Calculated properties

orthorhombic Fe$_{5}$Ga (100) (Cmmm), film thickness 5.9 Å by DFT (PBEsol) -> net magnetization 1.96 Bohr magnetons per atom
Al$_{4}$MoTi, slab cut parallel to the (001) plane, ~12 Å thick ({001} of the parent tetragonal lattice) by r2SCAN meta-GGA -> net magnetization 0.03 Bohr magnetons per atom
PdNiF2 (R-3m), (11-20) surface, 8.6 Å film by r2SCAN meta-GGA -> net magnetization 0.50 Bohr magnetons per atom
hexagonal BFe$_{6}$Ge$_{2}$ (P-62m) by DFT (PBEsol) -> net magnetization 1.39 Bohr magnetons per atom
Br$_{6}$K$_{2}$V, slab cut parallel to the (111) plane, approximately 12 Å thick, indexed in the unit cell of the ordered structure by r2SCAN meta-GGA -> net magnetization 0.11 Bohr magnetons per atom
Ni2Cu4Al (R3m) by DFT-LDA -> net magnetization 0.03 Bohr magnetons per atom
orthorhombic FeLiO$_{3}$ (100) (Pnna), film thickness 9.5 Å by r2SCAN+rVV10 (remark: not the ground state) -> net magnetization 0.60 Bohr magnetons per atom
Zr4FeCu3 (P4/mmm), (110) surface, 9.0 Å film by r2SCAN meta-GGA -> net magnetization 0.19 Bohr magnetons per atom